Simulation summary

When rhombohedral Ca₂Mg₇NiTe₉ (No. 160) is calculated with HSE06, the calculated band gap is 0.70 eV.
We ran r2SCAN on Ba2CeCdO5 (Ima2) and found that its density is 6.07 g/cm³, its energy above competing phases is 35 meV/atom and its cohesive energy is 5.37 eV/atom.
When Ca15Ge9O32 (P1) is calculated with r2SCAN, the cohesive energy is 5.50 eV/atom.
When trigonal Pd₇Al₁₂ (No. 156) is calculated with r2SCAN, the volume is 16.4 Å³ per atom.
We ran r2SCAN on CaNiAs2 (Cmcm) and found that its density is 5.52 g/cm³, its energy above competing phases is 38 meV/atom, its cohesive energy is 3.88 eV/atom and its states at Fermi level is 0.36 per eV per atom.
We ran r2SCAN on monoclinic Ag₈HgV₇F₄₈ (No. 11) (remark: the magnetic order is undecided) and found that its net magnetic moment is 0.02 μB per atom.
We ran r2SCAN on orthorhombic Zr₂SnGe₂Te (No. 63) and found that its volume is 21.5 Å³ per atom.
When orthorhombic lead aluminate (PbAl₂O₄) (No. 63) is calculated with r2SCAN, the formation energy is -2.67 eV per atom.
When inverse spinel dicadmium stannate (No. 91) is calculated with r2SCAN, the formation energy is -1.54 eV per atom.
When trigonal B₃Se₂S (No. 164) is calculated with r²SCAN+rVV10, the calculated band gap is 1.79 eV.
When monoclinic BaSr₁₁Fe₈O₂₄ (No. 12) is calculated with r2SCAN, the formation energy is -2.50 eV per atom.
We ran r²SCAN+rVV10 on Nb2PS2 (P63/mmc) and found that its net magnetic moment is 0.00 μB per atom.
When trigonal RbSbTeO₆ (No. 163) is calculated with r2SCAN, the density is 4.69 g/cm³, the energy above competing phases is 24 meV/atom and the cohesive energy is 4.00 eV/atom.
We ran r²SCAN+rVV10 on Hg3CdTe4 (P-43m) and found that its formation energy is -0.25 eV per atom.
We ran r2SCAN on monoclinic K₂InCr₂HfSe₈ (No. 12) and found that its shear modulus is 15 GPa and its Young's modulus is 38 GPa.
We ran r2SCAN on the (11-23) surface of Hf2TaW3 (R-3m) and found that its surface energy is 2.98 J/m².
When tetragonal TiNiPd₂ (No. 123) is calculated with r2SCAN, the shear modulus is 96 GPa and the Young's modulus is 249 GPa.
We ran r²SCAN+rVV10 on rhombohedral Sr₆Mg₂Sb₂Te₅ (No. 166) and found that its shear modulus is 23 GPa and its Young's modulus is 57 GPa.
When tetragonal CsAgZnGeP₄ (No. 82) is calculated with r²SCAN+rVV10, the volume is 24.6 Å³ per atom.
We ran r2SCAN on monoclinic ordered Mg₀.₈Cd₀.₂O (No. 12) and found that its bulk modulus is 159 GPa.
When orthorhombic Tl₃Y₅O₁₂ (No. 32) is calculated with HSE06, the formation energy is -2.53 eV per atom.
When hexagonal La₃Y₃IrGa₂ (11-20) (No. 189) is calculated with PBEsol, the surface energy is 1.03 J/m².
When trigonal Sc₃MgCu₈ (10-12) (No. 156) is calculated with r2SCAN, the surface energy is 1.57 J/m².
When the (001) surface of PbSeO3 (P21/m) is calculated with r²SCAN+rVV10, the ionization potential is 5.80 eV.
We ran r²SCAN+rVV10 on monoclinic ordered Ga₀.₅Al₁.₅Te₃ (No. 4) and found that its calculated least direct gap is 1.92 eV.
We ran r2SCAN on rhombohedral TlNdSe₂ (No. 166) and found that its bulk modulus is 40 GPa.
When orthorhombic Mn₂AlO₆ (110) (No. 60) is calculated with r2SCAN, the ionization potential is 7.50 eV.
We ran the study of a defect (r²SCAN, against HSE06's band edges, with one trapped carrier's self-interaction removed) on a Mg-for-Ga substitution (MgGa) in orthorhombic ZnGa₂HfN₄ (No. 31) and found that its defect's formation energy in mid-gap, under the growth that favours it is 1.25 eV.
When hexagonal AuW₂N₃ (0001) (No. 187) is calculated with r2SCAN, the surface energy is 1.52 J/m².
When trigonal thallium pyrovanadate (Tl₄V₂O₇) (No. 164) is calculated with r2SCAN, the shear modulus is 14 GPa and the Young's modulus is 38 GPa.
We ran r2SCAN on Ti2Mo3 (R-3m) and found that its mean energy of a set of vacancies is 2.39 eV.
When orthorhombic ScFeSi (No. 62) (NSP calculation) is calculated with r2SCAN, the calculated band gap is 0.00 eV.